Computed values

1. bare W(110) slab, reaction [C4H10O3Si]H* + MoCl5 → [C4H10O3Si]MoCl4* + HCl at a full inhibitor layer of butyltrihydroxysilane (bound by Si(nBu)(OH)3 → SiC4H11O3* + ½ H2; 5.4 per nm²), in-plane cell area 1.48 nm², pressure of the gas 10 Pa: transition-state theory on r2SCAN+rVV10 (remark: not checked against measurements; each molecule is taken to wait as the bound ion; from a constrained structure, not a true saddle; the adsorbed precursor is ionized, so this holds only at about one per cell; with estimated vibrations) Arrhenius activation energy of the surface reaction starting from the adsorbed state at 400 °C 2.28 eV, log10 of the forward prefactor in s⁻¹ at 400 °C, with the adsorbed state as the initial state 11.4, lg(k/s⁻¹) for the reaction starting from the adsorbed state, 400 °C -5.7
2. non-crystalline HfO$_{2}$ with 6.7 surface OH groups per square nanometer, reaction Ru(tmm)(CO)3 → Ru(tmm)(CO)2* + CO (Ru(tmm)(CO)3 = tricarbonyl(trimethylenemethane)ruthenium) at a full inhibitor layer of ethanol (bound by EtOH + OH* → C2H5O* + H2O; 5.9 per nm²), less one molecule per cell,, in-plane cell area 1.19 nm², pressure of the gas 10 Pa: transition-state theory on rev-vdW-DF2//r2SCAN+rVV10 (remark: not checked against measurements; one patch of a glass that a learned potential made; with estimated vibrations) Arrhenius activation energy of the surface reaction starting from the adsorbed state at 250 °C 2.42 eV, lg(k/s⁻¹) for the reaction starting from the adsorbed state, 250 °C -10.1, log10 of the back-reaction rate constant in s⁻¹ at 250 °C 11.5, E$_{a}$ for desorption of the gaseous product (Arrhenius, 250 °C) 0.32 eV, log10 of the desorption rate constant of the gaseous product in s⁻¹ at 250 °C 10.8, decadic logarithm of the reaction probability per incident molecule at 250 °C -24.8
3. non-crystalline SiO$_{2}$ with 4.1 surface OH groups per square nanometer, reaction O-H* + Mo(NtBu)2(NMe2)2 → O-Mo(NtBu)2(NMe2)* + HNMe2 (Mo(NtBu)2(NMe2)2 = bis(tert-butylimido)bis(dimethylamido)molybdenum) at a full inhibitor layer of trimethoxy(propyl)silane (bound by Si(nPr)(OMe)3 + H* → SiC5H13O2* + CH4O; 2.8 per nm²), less one molecule per cell,, in-plane cell area 1.45 nm², pressure of the gas 10 Pa: transition-state theory on optB88-vdW//r2SCAN+rVV10 (remark: not checked against measurements; one patch of a glass that a learned potential made; the slab has a lower form; with estimated vibrations) Arrhenius activation energy of the surface reaction starting from the adsorbed state at 250 °C 0.79 eV, lg(k/s⁻¹) for the reaction starting from the adsorbed state, 250 °C 2.3, log10 of the back-reaction rate constant in s⁻¹ at 250 °C 8.0, E$_{a}$ for desorption of the gaseous product (Arrhenius, 250 °C) 1.06 eV, log10 of the desorption rate constant of the gaseous product in s⁻¹ at 250 °C 9.3, decadic logarithm of the reaction probability per incident molecule at 250 °C -5.4
4. a-Si$_{3}$N$_{4}$ surface bearing 4.3 NH$_{2}$ groups and 4.3 NH groups per nm², reaction C2H3O2* + H2O → AcOH + OH* at a full inhibitor layer of acetic acid (bound by AcOH + NH2* → C2H3O2* + NH3; 4.3 per nm²), in-plane cell area 1.16 nm², pressure of the gas 10 Pa: transition-state theory on optB88-vdW//r2SCAN+rVV10 (remark: r2SCAN+rVV10 missed its lab check on layers' densities and losses; its edge-sharing tetrahedra may be unusually reactive; one patch of a glass that a learned potential made; the saddle covers only part of the step; the slab has a lower form; the top comes before the co-reactant splits) Arrhenius activation energy of the surface reaction starting from the adsorbed state at 250 °C 0.90 eV, lg(k/s⁻¹) for the reaction starting from the adsorbed state, 250 °C 2.6, log10 of the back-reaction rate constant in s⁻¹ at 250 °C 0.8, decadic logarithm of the reaction probability per incident molecule at 250 °C -8.4
5. bare TiN(100) surface, reaction Ru(tmm)(CO)3 → Ru(tmm)(CO)2* + CO* (Ru(tmm)(CO)3 = tricarbonyl(trimethylenemethane)ruthenium) at a full inhibitor layer of trichloro(propyl)silane (bound by Si(nPr)Cl3 → SiC3H7Cl2* + Cl*; 1.7 per nm²), in-plane cell area 1.78 nm², pressure of the gas 10 Pa: transition-state theory on r2SCAN+rVV10 (remark: not checked against measurements; from a constrained structure, not a true saddle; with estimated vibrations) Arrhenius activation energy of the surface reaction starting from the adsorbed state at 250 °C 1.62 eV, log10 of the forward prefactor in s⁻¹ at 250 °C, with the adsorbed state as the initial state 13.1, lg(k/s⁻¹) for the reaction starting from the adsorbed state, 250 °C -2.5, log10 of the back-reaction rate constant in s⁻¹ at 250 °C 1.2, log₁₀ of the forward reaction rate per surface site (s⁻¹) at 250 °C, back reaction ignored -6.5
6. bare Cu(111), reaction [C4H9S]* + HfI4 → I* + [C4H9S]HfI3 at a full inhibitor layer of butanethiol (bound by BuSH → C4H9S* + ½ H2; 6.1 per nm²), less one molecule per cell,, 1.48 nm² cell, gas at 10 Pa: transition-state theory on r2SCAN+rVV10 (remark: not checked against measurements; from a constrained structure, not a true saddle; with estimated vibrations) Arrhenius activation energy of the surface reaction starting from the adsorbed state at 250 °C 1.40 eV, log10 of the forward prefactor in s⁻¹ at 250 °C, with the adsorbed state as the initial state 13.8, lg(k/s⁻¹) for the reaction starting from the adsorbed state, 250 °C 0.3, decadic logarithm of the reaction probability per incident molecule at 250 °C -12.3
7. bare Ru(0001) slab, reaction SiH2(NEt2)2 → SiH(NEt2)2* + H* (SiH2(NEt2)2 = bis(diethylamino)silane) at a full inhibitor layer of (dimethylamino)trimethylsilane (bound by SiMe3(NMe2) → SiC5H14N* + ½ H2; 1.9 per nm²), less one molecule per cell,, in-plane cell area 1.57 nm², pressure of the gas 10 Pa: transition-state theory on optB88-vdW//r2SCAN+rVV10 (remark: not checked against measurements; the inhibitors move aside, over an unknown barrier; with estimated vibrations) Arrhenius activation energy of the surface reaction starting from the adsorbed state at 250 °C 0.03 eV, lg(k/s⁻¹) for the reaction starting from the adsorbed state, 250 °C 12.8, log10 of the back-reaction rate constant in s⁻¹ at 250 °C 11.9, decadic logarithm of the reaction probability per incident molecule at 250 °C 0.0
8. non-crystalline Al$_{2}$O$_{3}$ with 7.2 surface OH groups per square nanometer, reaction [C6H13S]* + MoO2Cl2 → Cl* + [C6H13S]MoO2Cl at a full inhibitor layer of hexanethiol (bound by HexSH + OH* → C6H13S* + H2O; 4.5 per nm²), in-plane cell area 1.11 nm², pressure of the gas 10 Pa: transition-state theory on r2SCAN+rVV10 (remark: not checked against measurements; from a constrained structure, not a true saddle; one patch of a glass that a learned potential made; the slab has a lower form; with estimated vibrations) Arrhenius activation energy of the surface reaction starting from the adsorbed state at 400 °C 0.46 eV, log10 of the forward prefactor in s⁻¹ at 400 °C, with the adsorbed state as the initial state 13.2, lg(k/s⁻¹) for the reaction starting from the adsorbed state, 400 °C 9.8, log10 of the back-reaction rate constant in s⁻¹ at 400 °C 10.2, decadic logarithm of the reaction probability per incident molecule at 400 °C -4.7
9. bare Mo(110) slab, reaction Hf(NMe2)4 → C8H23HfN4* + H* (by C-H scission; Hf(NMe2)4 = tetrakis(dimethylamido)hafnium) at a full inhibitor layer of 3-hexyne (bound by hexyne → C6H9* + ½ H2; 3.3 per nm²), in-plane cell area 1.54 nm², pressure of the gas 10 Pa: transition-state theory on rev-vdW-DF2//r2SCAN+rVV10 (remark: not checked against measurements; with estimated vibrations) Arrhenius activation energy of the surface reaction starting from the adsorbed state at 250 °C 2.21 eV, lg(k/s⁻¹) for the reaction starting from the adsorbed state, 250 °C -12.2, decadic logarithm of the reaction probability per incident molecule at 250 °C -26.3
10. non-crystalline Ta$_{2}$O$_{5}$ with 4.7 surface OH groups per square nanometer, reaction O-H* + Ru(tmm)(CO)3 → O-Ru(CO)3(tmm·H)* (Ru(tmm)(CO)3 = tricarbonyl(trimethylenemethane)ruthenium) at a full inhibitor layer of butanethiol (bound by BuSH + OH* → C4H9S* + H2O; 3.1 per nm²), less one molecule per cell,, in-plane cell area 1.27 nm², pressure of the gas 10 Pa: transition-state theory on rev-vdW-DF2//r2SCAN+rVV10 (remark: not checked against measurements; an unconfirmed saddle; one patch of a glass that a learned potential made; the slab has a lower form; with estimated vibrations) Arrhenius activation energy of the surface reaction starting from the adsorbed state at 250 °C 0.87 eV, lg(k/s⁻¹) for the reaction starting from the adsorbed state, 250 °C 4.0, log10 of the back-reaction rate constant in s⁻¹ at 250 °C 6.2, log₁₀ of the forward reaction rate per surface site (s⁻¹) at 250 °C, back reaction ignored -1.8
11. amorphous WO$_{3}$ with 4.1 × 10¹⁴ OH/cm² (model of W native oxide), reaction O-H* + Ru(EtCp)2 → O-Ru(EtCp)* + EtCpH (Ru(EtCp)2 = bis(ethylcyclopentadienyl)ruthenium) at a full inhibitor layer of (dimethylamino)trimethylsilane (bound by SiMe3(NMe2) + H* → SiC3H9* + C2H7N; 2.7 per nm²), in-plane cell area 1.46 nm², pressure of the gas 10 Pa: transition-state theory on optB88-vdW//r2SCAN+rVV10 (remark: not checked against measurements; a higher saddle may lie on the way; an unconfirmed saddle; one patch of a glass that a learned potential made; with estimated vibrations) Arrhenius activation energy of the surface reaction starting from the adsorbed state at 250 °C 3.33 eV, lg(k/s⁻¹) for the reaction starting from the adsorbed state, 250 °C -18.9, log10 of the back-reaction rate constant in s⁻¹ at 250 °C 10.7, decadic logarithm of the reaction probability per incident molecule at 250 °C -29.8
12. non-crystalline TiO$_{2}$ with 4.1 surface OH groups per square nanometer, reaction OH* + AcOH → OAc* + H2O (AcOH = acetic acid), in-plane cell area 1.46 nm², pressure of the gas 10 Pa: transition-state theory on optB88-vdW//r2SCAN+rVV10 (remark: r2SCAN+rVV10 missed its lab check on sticking probabilities; one patch of a glass that a learned potential made) Arrhenius activation energy of the surface reaction starting from the adsorbed state at 250 °C 0.17 eV, lg(k/s⁻¹) for the reaction starting from the adsorbed state, 250 °C 11.1, log10 of the back-reaction rate constant in s⁻¹ at 250 °C 12.7, decadic logarithm of the reaction probability per incident molecule at 250 °C 0.0